We ran HISS on a Cu dopant on a Ti site in rutile titanium dioxide (spin magnetic moments of 2 and 1 μB in charge states -1 and -2, respectively) (remark: depends on the cell's size; such values missed their lab check) and found that its vertical emission energy if radiative (electron capture at charge -1) is 2.09 eV and its vertical photoionization energy (electron release from charge -2) is 3.99 eV. We ran HISS on an Ir dopant on an Al site in wurtzite aluminum nitride (space group P63mc) (spin magnetic moments of 1 and 2 μB in charge states +1 and 0, respectively) (remark: such values missed their lab check) and found that its vertical emission energy if radiative (electron capture at charge +1) is 3.19 eV, its vertical photoionization energy (electron release from charge 0) is 4.76 eV, its vertical emission energy if radiative (hole capture at charge 0) is 1.85 eV and its vertical photoionization energy (hole release from charge +1) is 3.43 eV. When a C-on-Si antisite next to a Mg dopant on a Si site in 4H-silicon carbide (space group P63mc) (first defect on the hexagonal (h) and second on the cubic (k) Si site, net magnetic moment 3 μB when the charge is +1 and 2 μB when it is 0) is calculated with r2SCAN meta-GGA (remark: the spin is unsure; such energies were too low in their lab check), the vertical emission energy if radiative (electron capture at charge +1) is 2.34 eV and the vertical photoionization energy (hole release from charge +1) is 0.27 eV. When Au at a substitutional site next to interstitial Li in diamond cubic silicon (spin magnetic moments of 3 and 2 μB in charge states +1 and 0, respectively) is calculated with HISS (remark: the spin is unsure; such values missed their lab check), the vertical emission energy if radiative (electron capture at charge +1) is 0.91 eV, the vertical photoionization energy (electron release from charge 0) is 1.14 eV, the vertical emission energy if radiative (hole capture at charge 0) is 0.28 eV and the vertical photoionization energy (hole release from charge +1) is 0.51 eV. When W at a substitutional site in diamond (carbon) (spin magnetic moments of 2 and 1 μB in charge states 0 and -1, respectively) is calculated with HSE06 hybrid DFT (remark: such energies were too low in their lab check), the vertical emission energy if radiative (electron capture at charge 0) is 0.99 eV, the vertical photoionization energy (electron release from charge -1) is 1.05 eV, the vertical emission energy if radiative (hole capture at charge -1) is 4.25 eV and the vertical photoionization energy (hole release from charge 0) is 4.30 eV. When a W dopant on a Hf site next to interstitial H in ordered Hf0.5Zr0.5O2 (space group Pc) (net spin moment: 1 μB for charge +2, 2 μB for charge +1, metastable defect configuration for charge +1) is calculated with DD-r²SCAN (remark: the pair isn't bound at some charges; such values missed their lab check), the vertical emission energy if radiative (electron capture at charge +2) is 1.81 eV and the vertical photoionization energy (electron release from charge +1) is 3.75 eV. When an Al dopant on a Ga site next to an O-site vacancy in monoclinic gallium oxide (with the O site 3-coordinated by Ga (⟨d⟩ = 1.91 Å) and the Ga site 6-coordinated by O (⟨d⟩ = 2.00 Å), net spin moment 0 μ_B at q = +2, 1 μ_B at q = +1, q = +2 metastable) is calculated with HSE06 hybrid DFT (remark: one charge is never the lowest (negative U); the pair isn't bound at some charges; the host also self-traps holes; such energies were too low in their lab check), the vertical emission energy if radiative (hole capture at charge +1) is 1.32 eV. We ran DD-r²SCAN on Cd on Ga's site next to a vacancy of Ga in wurtzite GaN (space group P63mc) (net spin 0 μB at charge 0 and 1 μB at charge -1, in a metastable form at charge -1) (remark: the same atoms are lower as another defect; a lower electronic state was found; such values missed their lab check) and found that its vertical emission energy if radiative (electron capture at charge 0) is 0.67 eV, its vertical photoionization energy (electron release from charge -1) is 2.70 eV, its vertical emission energy if radiative (hole capture at charge -1) is 0.99 eV and its vertical photoionization energy (hole release from charge 0) is 3.02 eV. When a Mg dopant on an In site in c-indium oxide (indium site having 6 oxygen neighbours, mean distance 2.19 Å, excess of spin-up over spin-down worth 1 μB at charge 0 and 0 μB at charge -1, charge -1 relaxed to a metastable form) is calculated with HISS (remark: the same atoms are lower as another defect; the host also self-traps holes; such values missed their lab check), the vertical emission energy if radiative (hole capture at charge -1) is 0.11 eV and the vertical photoionization energy (hole release from charge 0) is 2.83 eV. We ran HSE06 hybrid DFT on a Hf dopant on a Si site next to a N-site vacancy in beta-silicon nitride (3-fold Si-coordinated N site, mean distance 1.73 Å, total magnetic moment 0 μB for q = +1 and 1 μB for q = 0) (remark: such energies were too low in their lab check) and found that its vertical emission energy if radiative (electron capture at charge +1) is 2.74 eV, its vertical photoionization energy (electron release from charge 0) is 4.45 eV, its vertical emission energy if radiative (hole capture at charge 0) is 1.31 eV and its vertical photoionization energy (hole release from charge +1) is 3.02 eV. When a Ca dopant on a Hf site next to interstitial F in baddeleyite-type hafnium oxide (net spin moment: 1 μB for charge -2, 0 μB for charge -3, metastable defect configuration for charge -2) is calculated with HISS (remark: one charge is never the lowest (negative U); the host also self-traps holes; such values missed their lab check), the vertical emission energy if radiative (hole capture at charge -3) is 0.73 eV and the vertical photoionization energy (hole release from charge -2) is 4.21 eV. We ran r2SCAN meta-GGA on Cu on Zn's site in zinc-blende ZnS (space group F-43m) (net spin 1 μB at charge 0 and 0 μB at charge -1) (remark: such energies were too low in their lab check) and found that its vertical emission energy if radiative (electron capture at charge 0) is 1.79 eV, its vertical photoionization energy (electron release from charge -1) is 2.18 eV, its vertical emission energy if radiative (hole capture at charge -1) is 0.53 eV and its vertical photoionization energy (hole release from charge 0) is 0.92 eV. We ran HISS on a N dopant on an O site in hexagonal lanthanum oxide (net spin moment: 0 μB for charge +7, 1 μB for charge +6, metastable defect configuration for charge +6) (remark: it has rearranged away from the named sites; one charge is never the lowest (negative U); an unsure charge correction; the host also self-traps holes; such values missed their lab check) and found that its vertical emission energy if radiative (hole capture at charge +6) is 3.02 eV and its vertical photoionization energy (hole release from charge +7) is 5.50 eV.